Computed values

adatom of S on free-standing monolayer MoS2 (2H) under 2% biaxial compression by rev-vdW-DF2 → favored charge state with the Fermi energy at the gap centre 0.00 e
Se_W in free-standing monolayer 2H-WSe2 by DFT-HSE06 → favored charge state with the Fermi energy at the gap centre 0.00 e, highest accessible stable charge state q 1 e, lowest stable charge state -1 e
W_S in freestanding 1L WS2 (2H phase, biaxial strain ε = +4%) by r2SCAN+rVV10 → favored charge state with the Fermi energy at the gap centre 0.00 e